First-principles data

* monoclinic HfO$_2$ in #14, Lu-Nb pair (Lu$_{\mathrm{Hf}}$–Nb$_{\mathrm{Hf}}$), +1 charge state, S = 1/2, symmetry close to C1: r2SCAN on HSE06 geometries integrated spin density summed over all Hf sites -0.04 electrons, integrated spin density summed over all Lu sites 0.00 electrons, integrated spin density summed over all Nb sites 0.00 electrons, integrated spin density summed over all O sites 1.04 electrons